First-principles data

[rev-vdW-DF2] Ir(EtCp)(chd) adsorbed on Ir(211) precovered with 1.6 (EtCp) per nm², 1.82 nm² cell, chd: 1,3-cyclohexadiene: shortest bond from adsorbate Ir to surface Ir = 2.64 Å, shortest bond from adsorbate C to surface Ir = 2.11 Å, longest C-C bond length within the adsorbate = 1.53 Å, longest Ir-C bond length within the adsorbate = 2.33 Å